Calculated properties

Crystal & Symmetry & Method & Result \\
\hline
La₄AsPSe₂ & No. 10 & r2SCAN+rVV10 & mean Bader charge (La) 1.63 e; mean Bader charge (As) -1.78 e; mean Bader charge (P) -1.86 e; mean Bader charge (Se) -1.43 e \\
In5GaSn4 & P4/mmm & r²SCAN & mean Bader charge (In) 0.11 e; mean Bader charge (Ga) -0.11 e; mean Bader charge (Sn) -0.11 e \\
Zr₄Hf₅Sc₂ & No. 12 & r²SCAN & mean Bader charge (Sc) 1.18 e; mean Bader charge (Hf) -0.44 e; mean Bader charge (Zr) -0.04 e \\
Sr₃NF₃ & No. 221 & r²SCAN & mean Bader charge (Sr) 1.55 e; mean Bader charge (N) -2.03 e; mean Bader charge (F) -0.87 e \\
SnPt₆Ni₂ & No. 12 & r²SCAN & mean Bader charge (Ni) 0.44 e; mean Bader charge (Pt) -0.34 e; mean Bader charge (Sn) 1.16 e \\
Ni15IrGe4 & P4/mmm & r²SCAN & mean Bader charge (Ni) -0.02 e; mean Bader charge (Ir) -0.51 e; mean Bader charge (Ge) 0.19 e \\
Ga₂Pt₂Ca & No. 139 & r²SCAN & mean Bader charge (Ca) 1.43 e; mean Bader charge (Pt) -0.93 e; mean Bader charge (Ga) 0.21 e \\
Sr3Al2MoO9 & P-3m1 & r²SCAN & mean Bader charge (Sr) 1.62 e; mean Bader charge (Al) 2.60 e; mean Bader charge (Mo) 2.83 e; mean Bader charge (O) -1.43 e \\